mBJ gives rhombohedral MgHg3S4 (space group R3m) (+2% strain applied along the [1-100] axis) a theoretical band gap of 1.04 eV.

r²SCAN predicts that monoclinic La4As2SSe2 (space group C2/m) (+2% uniaxial deformation along [010], cell otherwise fixed) has a mean distance to the nearest neighbour of 2.968 Å, a shortest distance from S to its first shell of neighbours of 2.866 Å and a longest distance from S to its first shell of neighbours of 2.866 Å.